Simulation summary

anatase-type TiO2 containing 2 interstitial H and 1 Ti-site Be for every 8 formula units (lowest arrangement found, stress-free, space group P1, the ideal anatase cell's axes a ≤ b) was studied in PBEsol (remark: not checked against measurements), where its lattice constant a equals 3.648 Å, its lattice constant b equals 3.821 Å, its lattice constant c equals 9.668 Å, its volume per formula unit equals 33.67 Å³ and its largest deviation of a cell angle from 90° equals 1.9 degrees.
Within HSE06, interstitial H near the interface of pseudomorphic Al0.25Ga0.75N on GaN(0001) (2.5 Å into the Al0.25Ga0.75N from interface 1, the Ga face, (0001), of GaN against Al0.25Ga0.75N, bonded to 1 Ga + 1 N at charge +1, bonded to 1 Al + 2 Ga at charge -1, Fermi level at the VBM of GaN, against H2 molecules) (remark: one site in one model; not checked against measurements) is found to have a formation energy (charge 0) of 3.00 eV and a formation energy (charge -1) of 4.96 eV.
Within LDA, Pca2₁ Hf0.5Zr0.5O2 with 3.12% Sr on cation sites, compensated by vacancies on 1.56% of O sites ((111) film at -1% biaxial strain, one quasi-random Zr16Hf15SrO63 cell, single domain, axis 1 the long one and 3 along the polarization as counted from fluorite) (remark: not checked against measurements) is found to have an elastic constant C11 of 414 GPa, an elastic constant C22 of 385 GPa, an elastic constant C33 of 369 GPa, an elastic constant C23 of 131 GPa, an elastic constant C13 of 139 GPa and an elastic constant C12 of 172 GPa.
Within scalar-relativistic r2SCAN, the Fe + Re system (two neutral atoms in free space) (lowest electronic state found, spin-unrestricted) is found to have an expectation value of S² (0.7 Å apart) of 3.89, an expectation value of S² (0.8 Å apart) of 3.81, an expectation value of S² (0.9 Å apart) of 3.83, an expectation value of S² (1 Å apart) of 3.77, an expectation value of S² (1.1 Å apart) of 3.76 and an expectation value of S² (1.2 Å apart) of 3.76.
Within ωB97M-V/C-PCM//B3LYP-D4, the aqueous etch step in which HF and H3O⁺ together break the Si-O bond of the Al-silicate cluster Si(OH)3-OAl(OH)2(H2O) (3 further explicit waters, etchant at 1 mol/L, its parts already together, associative path) (remark: this method missed its lab check; the change with temperature is unreliable; the metal has fewer neighbors than in many solids, so may react far more easily than its film; the metal may hold too few waters; forms with a further bridge, which can be much lower, were left out) is found to have a log10 of the Eyring rate per bond in s⁻¹ (80 °C, 1 mol/L of preassociated etchant) of 2.7.
Within r2SCAN+rVV10//rev-vdW-DF2, COOH* on Mo(110) with C5H5 preadsorbed at 2.3 nm⁻² (1.75 nm² cell) (remark: the same calculation in rev-vdW-DF2 missed its lab check on clean surfaces; the clean surface's cell may differ in width) is found to have a change in adsorption energy from the clean surface (positive if weaker) of -0.03 eV.
Within LDA, a 3-layer stack of WSi2N4 in AbBcBbA BcCaCcB CaAbAaC stacking (sites lettered from the bottom, anions in capitals) (remark: not checked against measurements) is found to have a valence band maximum relative to the vacuum above of -5.053 eV and a conduction band minimum relative to the vacuum above of -3.278 eV.
CH2CHCHC adsorbed on Al-terminated θ-CuAl2(001) was studied in optB88-vdW//rev-vdW-DF2 (remark: the same calculation in rev-vdW-DF2 missed its lab check), where its formation energy (against CH4(g) and H2(g)) equals 3.78 eV.
Slip by 1/2[11-1] on (112) in Nb in Im-3m was studied in RPBE on r2SCAN geometries (remark: not checked against measurements), where its unstable stacking fault energy (relaxed only along the normal) equals 746 mJ/m².
HfIrSn in P-62m (r2SCAN structure) was studied in LAK, where its mean Fermi velocity equals 6.64 ×10⁵ m/s.
an adlayer of SiH3 on Sc/Si-terminated ScSi(010) (axes c < a < b) (1.16 nm² cell) was studied in optB88-vdW//rev-vdW-DF2 (remark: not checked against measurements; at best metastable in rev-vdW-DF2), where its mean formation energy per adsorbate (8.6 per nm², against SiH4(g) and H2(g)) equals -0.29 eV.
Within HSE06, a defect pair of Li incorporated on the Zn sublattice and an O vacancy defect in IGZO (InGaZnO4) in P2/m (Ga and Zn ordered in rows, charge 0, spin 1/2, on the O site with 3 In and 1 Zn at a mean 2.12 Å, about Cs symmetry, nucleus: In with 6 O at 2.14 to 2.21 Å, 5.79 Å from the atom with the most spin) (remark: this charge is never the stable one; the isotropic part lacks core polarization) is found to have an isotropic ¹¹⁵In hyperfine coupling a of 52.1 MHz and an axial ¹¹⁵In hyperfine coupling b (A∥ = a + 2b) of 0.48 MHz.